Q: What does rev-vdW-DF2//r2SCAN+rVV10 give for an inhibitor layer of benzenethiol (bound by PhSH → C6H5S* + ½ H2) on W(110) (clean surface) (cell footprint 1.48 nm²) (remark: r2SCAN+rVV10 missed its lab check on layers' densities and losses)?
A: The θ$_{sat}$, until sites run out or further molecules gain over 2.0 eV less than the first is 2.0 molecules per nm².

Q: What does transition-state theory on r2SCAN+rVV10 give for the reaction MoO2Br* + H2 → MoHOBr(OH)* on amorphous HfO$_2$ with 6.7 OH nm⁻² after the reaction O-H* + MoO$_2$Br$_2$ → O-MoO$_2$Br* + HBr (in-plane cell area 1.19 nm², pressure of the gas 10 Pa) (remark: not checked against measurements; one patch of a glass that a learned potential made; the product can fall back, so it assumes a further step that takes 1 s; with estimated vibrations)?
A: The log10(net TOF / s⁻¹) at 150 °C, without competing reactions is -18.8, the log10(net TOF / s⁻¹) at 250 °C, without competing reactions is -17.5, the log10(net TOF / s⁻¹) at 350 °C, without competing reactions is -16.6 and the log10(net TOF / s⁻¹) at 450 °C, without competing reactions is -16.0.

Task: estimate the r2SCAN+rVV10 result for the reaction Ru(EtCp)2 → C14H17Ru* + H* (by C-H scission; Ru(EtCp)2 = bis(ethylcyclopentadienyl)ruthenium) at a full inhibitor layer of (diethylamino)trimethylsilane (bound by SiMe3(NEt2) → SiC7H18N* + ½ H2; 1.9 per nm²), less one molecule per cell, on Ru(0001) (clean surface) (cell footprint 1.57 nm²) (remark: an unconfirmed saddle; the inhibitors move aside, over an unknown barrier).
Answer: reacting C–H bond distance at the saddle point 1.45 Å, reacting H–Ru bond distance at the saddle point 1.73 Å and reacting C–Ru bond distance at the saddle point 2.10 Å

Q: What does transition-state theory on r2SCAN+rVV10 give for the reaction [C7H6O]* + Mo(CO)6 → [C7H6O]Mo(CO)5* + CO at a full inhibitor layer of benzaldehyde (bound by benzaldehyde → benzaldehyde*; 2.2 per nm²), less one molecule per cell, on bare TiN(100) surface (in-plane cell area 1.78 nm², pressure of the gas 10 Pa) (remark: not checked against measurements; with estimated vibrations)?
A: The base-10 logarithm of the reactive sticking coefficient, 250 °C is -0.5.

Task: estimate the optB88-vdW//r2SCAN+rVV10 result for tetrakis(dimethylamido)molybdenum adsorbed on a full inhibitor layer of bis(dimethylamino)dimethylsilane (bound by SiMe2(NMe2)2 + H* → SiC4H12N* + C2H7N; 2.1 per nm²), less one molecule per cell, on amorphous SiO$_2$ with 4.1 OH per 100 Å² of surface (cell footprint 1.45 nm²) (remark: not checked against measurements; one patch of a glass that a learned potential made; the reference layer relaxed to a lower form; the slab has a lower form).
Answer: molecular adsorption energy, E(surface + molecule) − E(surface) − E(molecule) -1.01 eV

Q: What does transition-state theory on optB88-vdW//r2SCAN+rVV10 give for bis(diethylamino)silane adsorbed on a full inhibitor layer of butanethiol (bound by BuSH → C4H9S* + ½ H2; 6.1 per nm²), less one molecule per cell, on bare Cu(111) (1.48 nm² cell) (remark: not checked against measurements; with estimated vibrations)?
A: The log10 of the molecular desorption rate constant in s⁻¹ at 150 °C is 8.9, the log10 of the molecular desorption rate constant in s⁻¹ at 250 °C is 10.8 and the log10 of the molecular desorption rate constant in s⁻¹ at 350 °C is 12.1.

Task: estimate the r2SCAN+rVV10 result for the reaction MoCl5 → MoCl4* + Cl* at a full inhibitor layer of FC6H4NH2 (bound by FC6H4NH2 → C6H5NF* + ½ H2; 2.6 per nm²), less one molecule per cell, on bare Mo(110) (1.54 nm² cell).
Answer: shorter reacting Mo-Cl distance at the transition state 2.54 Å, longer active Mo-Cl distance in the transition state 2.91 Å and distance between the two reacting molybdenum atoms at the transition state 3.20 Å

Q: What does transition-state theory on optB88-vdW//r2SCAN+rVV10 give for the reaction Ge-H* + MoO2Cl2 → Ge-(MoO2Cl2·H)* on H-covered Si$_{0.5}$Ge$_{0.5}$(100)-(2×1) in which both atoms of every dimer carry one H each (in-plane cell area 1.22 nm², pressure of the gas 10 Pa) (remark: r2SCAN+rVV10 missed its lab check on sticking probabilities; one random arrangement of the alloy; the product can fall back, so it assumes a further step that takes 1 s; with estimated vibrations)?
A: The log10(net TOF / s⁻¹) at 150 °C, without competing reactions is -11.0, the log10(net TOF / s⁻¹) at 250 °C, without competing reactions is -11.5, the log10(net TOF / s⁻¹) at 350 °C, without competing reactions is -11.8 and the log10(net TOF / s⁻¹) at 450 °C, without competing reactions is -12.0.